When the gas-phase reaction Ag(hfac)(NH3) → Ag(hfac) + NH3 (hfac: hexafluoroacetylacetonato) is calculated with ωB97M-V//PBE0-D3(BJ) (remark: not checked against measurements), the DH_298 (bond dissociation enthalpy) is 100.1 kJ/mol, the reaction Gibbs energy, ΔrG, at T = 298 K and p = 1 bar is 63 kJ/mol, the reaction Gibbs energy, ΔrG, at T = 500 K and p = 1 bar is 35 kJ/mol and the reaction Gibbs energy, ΔrG, at T = 700 K and p = 1 bar is 8 kJ/mol.

When the gas-phase reaction Ta(NtBu)(OEt)3 → Ta(NtBu)(OEt)2 + OEt is calculated with PBE0-D3(BJ) (remark: not checked against measurements), the DH_298 (bond dissociation enthalpy) is 454.4 kJ/mol and the reaction entropy at 298 K and 1 bar is 217 J/(mol K).

When the gas-phase reaction Ti(vinyl)(OMe)3 → Ti(OMe)3 + vinyl is calculated with CCSD(T)//PBE0-D3(BJ) (remark: not checked against measurements), the DH_298 (bond dissociation enthalpy) is 278.1 kJ/mol.

When the gas-phase reaction Mg(tBu)Cl → MgCl + tBu is calculated with PBE0-D3(BJ) (remark: not checked against measurements), the DH_298 (bond dissociation enthalpy) is 180.7 kJ/mol and the reaction entropy at 298 K and 1 bar is 172 J/(mol K).

We ran r2SCAN-D4//PBE0-D3(BJ) on the gas-phase reaction SiCpH3 → SiCpH2 + H and found that its DH_298 (bond dissociation enthalpy) is 362.3 kJ/mol.

We ran ωB97M-V//PBE0-D3(BJ) on the gas-phase reaction Rh(EtCp)(cod) → Rh(cod) + EtCp (cod: 1,5-cyclooctadiene) (remark: not checked against measurements; unsure, as CCSD(T) disagrees) and found that its DH_298 (bond dissociation enthalpy) is 385.7 kJ/mol, its reaction Gibbs energy, ΔrG, at T = 298 K and p = 1 bar is 320 kJ/mol, its reaction Gibbs energy, ΔrG, at T = 500 K and p = 1 bar is 274 kJ/mol and its reaction Gibbs energy, ΔrG, at T = 700 K and p = 1 bar is 228 kJ/mol.

We ran ωB97M(2)//PBE0-D3(BJ) on the gas-phase reaction TeMeEt → TeMe + Et (remark: spin-orbit coupling is treated only roughly) and found that its DH_298 (bond dissociation enthalpy) is 218.1 kJ/mol.

We ran ωB97M-V//PBE0-D3(BJ) on the gas-phase reaction WF6(NCMe) → WF6 + MeCN (NCMe: acetonitrile) (remark: this method missed its lab check; a ligand is only loosely held) and found that its DH_298 (bond dissociation enthalpy) is 4.4 kJ/mol, its reaction Gibbs energy, ΔrG, at T = 298 K and p = 1 bar is -24 kJ/mol, its reaction Gibbs energy, ΔrG, at T = 500 K and p = 1 bar is -49 kJ/mol and its reaction Gibbs energy, ΔrG, at T = 700 K and p = 1 bar is -74 kJ/mol.

When the gas-phase reaction Cu(hfac)2(NCMe) → Cu(hfac)2 + MeCN (NCMe: acetonitrile, hfac: hexafluoroacetylacetonato) is calculated with ωB97M-V//PBE0-D3(BJ) (remark: this method missed its lab check), the DH_298 (bond dissociation enthalpy) is 44.7 kJ/mol, the reaction Gibbs energy, ΔrG, at T = 298 K and p = 1 bar is 5 kJ/mol, the reaction Gibbs energy, ΔrG, at T = 500 K and p = 1 bar is -25 kJ/mol and the reaction Gibbs energy, ΔrG, at T = 700 K and p = 1 bar is -56 kJ/mol.

We ran ωB97M-V//PBE0-D3(BJ) on the gas-phase reaction BiMe2(NHtBu) → BiMe2 + NHtBu (remark: not checked against measurements) and found that its DH_298 (bond dissociation enthalpy) is 208.2 kJ/mol, its reaction Gibbs energy, ΔrG, at T = 298 K and p = 1 bar is 153 kJ/mol, its reaction Gibbs energy, ΔrG, at T = 500 K and p = 1 bar is 114 kJ/mol and its reaction Gibbs energy, ΔrG, at T = 700 K and p = 1 bar is 75 kJ/mol.

We ran PBE0-D3(BJ) on the gas-phase reaction ZrCpCl3 → ZrCpCl2 + Cl (remark: not checked against measurements) and found that its DH_298 (bond dissociation enthalpy) is 455.6 kJ/mol and its reaction entropy at 298 K and 1 bar is 158 J/(mol K).

When the gas-phase reaction ZrBr → Zr + Br is calculated with CCSD(T)//PBE0-D3(BJ) (remark: not checked against measurements; spin-orbit coupling is treated only roughly; a ground state's spin is unsure), the DH_298 (bond dissociation enthalpy) is 374.7 kJ/mol.

When the gas-phase reaction HfFCl3 → HfCl3 + F is calculated with CCSD(T)//PBE0-D3(BJ) (remark: not checked against measurements), the DH_298 (bond dissociation enthalpy) is 665.6 kJ/mol.

We ran r2SCAN-D4//PBE0-D3(BJ) on the gas-phase reaction NbCl4(NEt2) → NbCl4 + NEt2 (remark: not checked against measurements) and found that its DH_298 (bond dissociation enthalpy) is 240.6 kJ/mol.

We ran ωB97M(2)//PBE0-D3(BJ) on the gas-phase reaction Fe(CO)4(py) → Fe(CO)4 + pyridine (py: pyridine) (remark: this method missed its lab check; far from the other functionals; a ground state's spin is unsure) and found that its DH_298 (bond dissociation enthalpy) is 199.6 kJ/mol.

We ran ωB97M-V//PBE0-D3(BJ) on the gas-phase reaction TiF4 → TiF3 + F and found that its DH_298 (bond dissociation enthalpy) is 541.7 kJ/mol, its reaction Gibbs energy, ΔrG, at T = 298 K and p = 1 bar is 496 kJ/mol, its reaction Gibbs energy, ΔrG, at T = 500 K and p = 1 bar is 465 kJ/mol and its reaction Gibbs energy, ΔrG, at T = 700 K and p = 1 bar is 435 kJ/mol.